Calculated properties

Crystal & Theory & Result \\
\hline
Si(CH₃)(OC(CF₃)(CHC(CF₃)(O))) adsorbate on the (0001) surface of ruthenium & rev-vdW-DF2 & longest C-C bond length within the adsorbate 1.53 Å; longest C-F bond length within the adsorbate 1.38 Å \\
Ti(CH3CH(CH2)CH3)CpCl2 adsorbed on Al-terminated Al3Ti(110) & rev-vdW-DF2 & longest C-C bond length within the adsorbate 1.55 Å; longest Ti-Cl bond length within the adsorbate 2.44 Å \\